- 6-cation-layer brookite TiO<sub>2</sub>(001) slab in vacuum, HF adsorbed on both surfaces at 5 per 50 Å² each, indexed to lattice parameters 9.2, 5.4 and 5.1 Å: r2SCAN+rVV10 (remark: not checked against measurements; some molecules are loosely bound and turn easily; sensitive to the arrangement of H; the k-mesh can miss a band edge) EA (bulk band edge, mean of both faces) 4.98 eV
- isolated slab with 2 metal-atom layers built from bulk ferroelectric Pca21 Hf<sub>0.5</sub>Zr<sub>0.5</sub>O<sub>2</sub> in the (001) orientation, polar axis along c, alternating Hf and Zr planes, 2 H<sub>2</sub>O adsorbed on each surface and 1 H⁺ transferred from the positive to the negative surface per 26 Å² cell: one-shot HSE06 on r2SCAN+rVV10 orbitals and geometries (remark: not checked against measurements; sensitive to the arrangement of H; the k-mesh can miss a band edge) E<sub>ea</sub> relative to the bulk conduction-band edge (positively polarised face) 0.99 eV, depth of the bulk conduction band minimum below the vacuum level of the negative polar face 1.16 eV
- a free-standing (001) film of 2 cation layers cut from monoclinic (P21/c) ZrO2, with 2 H2O taken up on each face per 27 Å² cell: HSE06 on r2SCAN+rVV10 geometries (remark: not checked against measurements; sensitive to the arrangement of H; the k-mesh can miss a band edge) EA (bulk band edge, mean of both faces) 1.87 eV
- t-HfO<sub>2</sub> (110) slab in vacuum (P42/nmc, 4 cation layers), H<sub>2</sub>O adsorbed on both surfaces at 2 per 26 Å² each, indexed to lattice parameters 3.6, 3.6 and 5.2 Å: one-shot HSE06 on r2SCAN+rVV10 orbitals and geometries (remark: not checked against measurements; sensitive to the arrangement of H; the k-mesh can miss a band edge) EA (bulk band edge, mean of both faces) 0.20 eV
- a free-standing (111) film of 8 cation layers cut from cubic (fluorite, Fm-3m) CeO2, bare: one-shot HSE06 on r2SCAN+rVV10 orbitals and geometries (remark: not checked against measurements; one-shot gaps come out too wide in this compound; the k-mesh can miss a band edge) EA (bulk band edge, mean of both faces) 2.79 eV
- a free-standing (110) film of 3 cation layers cut from zinc blende (F-43m) GaN, indexed on a 4.5 × 4.5 × 4.5 Å cell, bare: r2SCAN+rVV10 (remark: not checked against measurements; the k-mesh can miss a band edge) EA (bulk band edge, mean of both faces) 3.89 eV
- a free-standing (100) film of 6 cation layers cut from θ (C2/m) Al2O3, indexed on a 11.8 × 2.9 × 5.6 Å cell, bare: one-shot HSE06 on r2SCAN+rVV10 orbitals and geometries (remark: not checked against measurements; the k-mesh can miss a band edge) EA (bulk band edge, mean of both faces) 1.31 eV
- unsupported (100) slab of rutile GeO<sub>2</sub> (space group P42/mnm) containing 4 cation layers, unpassivated: HSE06 on r2SCAN+rVV10 geometries (remark: not checked against measurements; the k-mesh can miss a band edge) EA (bulk band edge, mean of both faces) 5.79 eV
- (110)-cut slab of B1-AlN (Fm-3m) with 6 cationic layers and vacuum on both sides, unpassivated: one-shot HSE06 on r2SCAN+rVV10 orbitals and geometries (remark: not checked against measurements; the k-mesh can miss a band edge) EA (bulk band edge, mean of both faces) 0.17 eV
- substrate-free (100) film of beta-Ga<sub>2</sub>O<sub>3</sub> (C2/m) made up of 6 cationic layers, Miller indices referred to a 12.2 × 3.0 × 5.8 Å cell, 2×1 surface cell, 4 HF adsorbed per 35 Å² cell on each surface: r2SCAN+rVV10 (remark: not checked against measurements; some molecules are loosely bound and turn easily; sensitive to the arrangement of H; the k-mesh can miss a band edge) EA (bulk band edge, mean of both faces) 5.39 eV
- unsupported (110) slab of rutile SnO<sub>2</sub> (space group P42/mnm) containing 4 cation layers, -2% in-plane biaxial strain, unpassivated: one-shot HSE06 on r2SCAN+rVV10 orbitals and geometries (remark: not checked against measurements; a one-shot gap may be too wide; the k-mesh can miss a band edge) electron affinity referenced to the mean vacuum level of the two surfaces 6.20 eV, theoretical bandgap energy (counting any surface states) 2.72 eV